crystal; symmetry; system; method; modulus of rigidity (G) [GPa]; elastic modulus (E) [GPa]
Co2Ni5; C2/c; -; DFT-r2SCAN; 90; 238
Mg₃O(OH)₄; P3̄m1; -; r²SCAN+rVV10; 45; 109
CsLiMgS2; I-4m2; -; DFT-r2SCAN; 19; 46
Zn₂GeSiP₄; I4̄; -; r²SCAN+rVV10; 57; 142
NiAuSn; Pnma; -; DFT-r2SCAN; 38; 104
Sc₂GeTe₄; C2/m; -; DFT-r2SCAN; 24; 60
Na2AgP; Cmcm; -; DFT-r2SCAN; 19; 48
CaLaFeSnO₆; Pc; -; r²SCAN+rVV10; 81; 211
Ba₇Hf(BO₃)₆; R3̄; -; DFT-r2SCAN; 31; 78
ZnV₃O₇; Pnma; -; r²SCAN+U; 38; 98
bilayer Ruddlesden–Popper La₃Ni₂O₇; Cmcm; -; DFT-r2SCAN; 68; 178
CsCu₂P; I4₁/amd; -; r²SCAN+rVV10; 7; 21
LiCo2Ni8; C2/m; -; DFT-r2SCAN; 93; 238
Fe₇Al₃; C2/m; -; DFT-r2SCAN; 59; 157
Ca₃PCl₃ perovskite; -; -; r²SCAN+rVV10; 31; 76
BaMn₂O₃; Immm; -; DFT-r2SCAN; 49; 130
Ag₂HgSnTe₂S₂; C2; -; r²SCAN+rVV10; 13; 35
In₄AsP₃; Amm2; -; DFT-r2SCAN; 33; 84
Fe3Ga4; C2/m; -; DFT-r2SCAN; 66; 169
ErMnSi; Pnma; -; DFT-r2SCAN; 61; 149
Li2Al2SiO6; C222; -; DFT-r2SCAN; 51; 134
dicobalt carbide; Pnnm; -; DFT-r2SCAN; 115; 299
CoNi₄Be; P4/mmm; -; DFT-r2SCAN; 105; 270
YFe8Ga4; I4/mmm; -; DFT-r2SCAN; 64; 163
KIrS₂; R3̄m; -; DFT-r2SCAN; 45; 113
barium monoferrite; Cmc2₁; -; DFT-r2SCAN; 32; 84
hexagonal UPt₃; -; treated as non-magnetic; DFT-r2SCAN; 56.3; 156
LiSc₂O₃; C2/m; -; DFT-r2SCAN; 100; 245
BaBi₂Mo₄O₁₆; C2/c; -; r²SCAN+rVV10; 30; 75
Rb₃OCl; Pnma; -; DFT-r2SCAN; 8; 21
Fe₃Al₂Ge₄; Cmcm; -; DFT-PBEsol; 81; 209
chalcopyrite MgSnP₂; -; -; DFT-r2SCAN; 29; 76